XeF2 adsorbed on W(110), with half a layer of O in threefold hollows (2×1), coverage 0.88 per nm², reacted: split into Xe (unbound) and 2 × F (on W), 2 Xe-F bonds opened by rev-vdW-DF2 => shortest interfacial F-W bond, adsorbate F to substrate W 2.12 angstrom